Simulation summary

| crystal | symmetry | case | theory | remark | substitutional energy [eV] |
|---|---|---|---|---|---|
| fluorite-type cobalt disilicide | - | $\mathrm{Mn_{Co}}$, 1 in 8 | DFT-PBE | - | 1.28 |
| CoAgAl$_{4}$ intermetallic | R$\bar{3}$m | $\mathrm{Pd_{Co}}$, 1 in 4 | DFT (LDA) | doubtful: it includes the strain energy of another functional's geometry | -0.85 |
| CaLaAlO4 | I4mm | Ge substituting for Al, 1 in 5 | DFT-PBEsol | - | 5.43 |
| Rh$_{2}$Sn intermetallic | Pnma | $\mathrm{Al_{Sn}}$, 1 in 8 | DFT-PBEsol | - | -0.75 |
| monostrontium ruthenate | Imma | $\mathrm{K_{Sr}}$, 1 in 6 | DFT-PBEsol | - | 2.98 |
| KAlF4 | I-4m2 | Pb substituting for K, 1 in 8 | PBE+D3(BJ) | doubtful: it includes the strain energy of another functional's geometry | 4.68 |
| cobalt nickel silicide (CoNi$_{3}$Si$_{8}$) | Pm$\bar{3}$m | $\mathrm{Ge_{Si}}$, 1 in 16 | SevenNet-l3i5 (machine-learned potential) | - | 0.39 |
| zinc aluminum tin oxide (Zn$_{3}$Al$_{2}$SnO$_{8}$) | Cm | $\mathrm{Pb_{Al}}$ (site 2 of 2), 1 in 4 | r2SCAN+SOC | doubtful: it includes the strain energy of another functional's geometry | 7.72 |
| copper | Fm$\bar{3}$m | $\mathrm{Co_{Cu}}$, 1 in 27 | optB88-vdW | doubtful: it includes the strain energy of another functional's geometry | 0.51 |
| tantalum tungsten selenide (TaWSe$_{4}$) | P$\bar{3}$m1 | $\mathrm{Cl_{Se}}$ (site 4 of 4), 1 in 24 | rev-vdW-DF2 | - | -0.97 |
| TaSSe | - | As substituting for S in a sheet, 1 in 12 | r2SCAN+rVV10+SOC | doubtful: it includes the strain energy of another functional's geometry | 1.73 |
| mercury titanium nitride (HgTiN$_{2}$) | P3m1 | $\mathrm{C_{N}}$ (4-fold site), 1 in 18 | MACE-MPA-0 (machine-learned potential) | - | 2.50 |